rev-vdW-DF2 run on decomposition of chemisorbed or physisorbed CH2CHCHCH to surface-bound CHCHCHCH and H on N/Ti-terminated TiN(100) (remark: this method missed its lab check) finished: ETS − EIS, with the adsorbed reactant as initial state = 1.41 eV